Calculated properties

r2SCAN run on Sr3Zr2O7 [I4/mmm], (100) surface, ending in Sr3Zr2O7 over Sr3Zr2O7, from the bulk band edges finished: electron affinity χ = 0.80 eV
HSE06 run on Zn4Se3S [R3m], Li on Zn's site, site 3a at 0 0 0.74 finished: ε(-1/0) − E_v = 0.11 eV, E_c − ε(-1/0) = 2.36 eV
r2SCAN run on TiNbO4 [Cm], (010) surface, ending in O over 2 O finished: E_vac − E_F = 4.30 eV
r2SCAN+rVV10 with HSE06 band edges run on C₁₇H₁₇ClN₂O₃ [P1̄], missing chlorine atom (remark: Its formation energy is below zero at every Fermi level, so either the crystal takes up this defect in bulk, or a competing phase that would limit it isn't listed) finished: ε(-1/0) − E_v = 2.35 eV, E_c − ε(-1/0) = 1.13 eV
r2SCAN run on (110) Au₂Er₅Sb surface [I4/mcm], terminated by Er₂Sb₂ over 2 Er finished: E_vac − E_F = 3.19 eV
HSE06 run on α-Al₂O₃, lithium incorporated on the aluminum sublattice finished: total magnetization for charge state q = 0 = 0 μB, total magnetization for charge state q = -1 = 1 μB, total magnetization for charge state q = -2 = 0 μB
r2SCAN run on Be₃ZnRbF₉ [P6̄c2], neutral missing beryllium atom, μ_Be at the Be-rich limit finished: energy of formation = 12.08 eV
HSE06 run on baddeleyite-type HfO₂, complex formed by tin incorporated on the hafnium sublattice and the nitrogen interstitial finished: total magnetization for charge state q = +3 = 0 μB, total magnetization for charge state q = +2 = 1 μB, total magnetization for charge state q = +1 = 0 μB, total magnetization for charge state q = 0 = 1 μB, total magnetization for charge state q = -1 = 0 μB, total magnetization for charge state q = -3 = 0 μB
r2SCAN run on (001) TaCrF₆ surface [I4/mmm], terminated by F over CrTaF₄ finished: local moment on the chromium atoms nearest the surface = 3.03 μB, local moment on the tantalum atoms nearest the surface = 0.35 μB
r2SCAN+rVV10 with HSE06 band edges run on In₄AsP₃ [Amm2], missing phosphorus atom, 4d site at (0, 0.25, 0.62) (remark: further charges may be stable) finished: free-to-bound emission linewidth at 300 K (hole capture in charge state -1) = 0.25 eV
r2SCAN run on β-Ga₂O₃, calcium diffusing interstitially, q = +2 (remark: this method missed its lab check) finished: activation energy for migration along [0 1 0] = 0.65 eV
r2SCAN with HSE06 band edges run on Ca3Al2As4 [C2/c], interstitial As finished: unpaired electron number in the q = +1 state = 0.00, unpaired electron number in the q = 0 state = 1, unpaired electron number in the q = -1 state = 0.00
r2SCAN with HSE06 band edges run on Ga3AlN4 [Cm], Al vacancy finished: ε(-1/0) − E_v = 1.68 eV, E_c − ε(-1/0) = 2.05 eV, ε(-3/-2) − E_v = 2.71 eV, E_c − ε(-3/-2) = 1.02 eV
r2SCAN run on (101) LuBa₂O₄ surface [I4/mmm], terminated by half a layer of O over Ba finished: isotropic surface stress f (tensile positive) = -0.3 N/m
HSE06 run on (111) Hf₃SiO₈ surface [P4̄3m], terminated by 3 O over O and Hf₃Si, from the bulk band edges finished: ionization potential (IP) = 9.10 eV
r2SCAN run on ZrSrN₂ [R3̄m] finished: V/N = 14.6 Å^3/atom